Formula, System, Functional, Remark, "E_t − E_v (+2/0), Si [eV]", "E_t − E_v (+1/0), Si [eV]"
O vacancy with added H and OH near the interface of SiO2 on Si(001) (model 2), 0.8 Å from interface 1 on the Si side, HISS, one site in one model; one charge is only metastable; a lower structure may be missing; the same calculation in HSE06 missed its lab check, -0.30, -1.07